First-principles data

1. Si: silicon with 1 H added and 2 Si removed, in charge state −1, structure 5a677a: PBEsol energy difference ΔE with respect to the starting configuration -0.55 eV